compound, case, method, remark, "EB(As 3d5/2) (adsorbate-free surface E_vac = 0, calibrated to one experimental line) [eV]"
GaAs(110) (clean surface), "surface As atom (bonded to 3 Ga, and to Ta of the adsorbate; 0.2 Å below the adsorbate-free surface's top heavy atom) beside intact adsorbed TaCl5, coverage 0.74 per nm²", HSE06 ΔSCF on r2SCAN+rVV10 geometries, "its lab check passed, but had no case like this; its calibration, in a metal, may not carry over", 45.95